DFT results

When orthorhombic Ba2TiSnO6 (Amm2, no. 38) (+2.4% uniaxial deformation along [001]) is calculated with PET-MAD-S 1.6 (machine-learned potential), the volume is 13.8 Å³ per atom.